Simulation summary

Calculations on Si substituting for O in magnetite (Fe3O4) in Fd-3m (12.5% Si) with MS1 yield a DOS within ~0.4 eV of EF of 0.453 states/eV per atom, a spin polarization near EF of -77.09 %, a M_tot per cell of 18 μ_B and a maximum site-projected spin moment of 3.930 μ_B. With LDA, we obtain for Mn2Pt3Ni5 in P4/mmm a DOS within ~0.4 eV of EF of 1.499 states/eV per atom, a spin polarization near EF of -3.87 % and a maximum site-projected spin moment of 2.873 μ_B. Calculations on Ti substituting for Ca (20-fold site) in CaNi2Ga in C2/m (1 in 9) with BEEF-vdW yield a DOS within ~0.4 eV of EF of 0.596 states/eV per atom, a spin polarization near EF of 8.14 %, a M_tot per cell of 1.331 μ_B and a maximum site-projected spin moment of 0.992 μ_B. Calculations on hafnium on the tantalum site in 1T-TaS2 (1 in 9) with LDA yield a DOS within ~0.4 eV of EF of 0.454 states/eV per atom. Calculations on antimony on the selenium site (next to 3 Mo) in NbMo3S4Se4 in Pmm2 (1 in 8) with MS-PBEl yield a DOS within ~0.4 eV of EF of 0.473 states/eV per atom. With r2SCAN+rVV10, we obtain for a neutral O interstitial in Ag7Cu in I4/mmm (32-atom cell) a DOS within ~0.4 eV of EF of 0.262 states/eV per atom. Calculations on silver on the silicon site in B20 NiSi (1 in 16) with optB88-vdW yield a DOS within ~0.4 eV of EF of 0.333 states/eV per atom. Calculations on lanthanum on the yttrium site (13-fold site) in MgY2 in P4/mmm (1 in 16) with r²SCAN yield a DOS within ~0.4 eV of EF of 1.187 states/eV per atom. With r2SCAN+rVV10, we obtain for nickel on the ruthenium site (site 1 of 4) in ordered Ta0.75Nb0.25Ru in P4/mmm (12.5% Ni) a DOS within ~0.4 eV of EF of 0.795 states/eV per atom. With r²SCAN, we obtain for a neutral Al-on-Ca antisite (13-fold site) in Ca3Ga4Al2 in C2/m (27-atom cell) a DOS within ~0.4 eV of EF of 0.365 states/eV per atom. Calculations on a neutral vacancy on the phosphorus sublattice (5-fold site) in La3Cu4P4 in Immm (33-atom cell) with HSE06 yield a DOS within ~0.4 eV of EF of 0.321 states/eV per atom. Calculations on platinum on the palladium site (next to 4 Cu, 5 Pd and 3 Y) in Y2Pd5Cu5 in Pmmm (1 in 10) with PBEsol yield a DOS within ~0.4 eV of EF of 0.336 states/eV per atom. With r2SCAN+rVV10, we obtain for Ta4Al5 in I4/mmm a DOS within ~0.4 eV of EF of 0.380 states/eV per atom. Calculations on Fe6Co4PdNi in P2/m with r²SCAN yield a DOS within ~0.4 eV of EF of 0.672 states/eV per atom, a spin polarization near EF of -62.51 % and a maximum site-projected spin moment of 3.106 μ_B. With vdW-DF3-opt1, we obtain for V2WSi6 in C222 a DOS within ~0.4 eV of EF of 0.413 states/eV per atom. With rSCAN, we obtain for arsenic on the tin site in L12 Ni3Sn (1 in 8) a DOS within ~0.4 eV of EF of 0.692 states/eV per atom.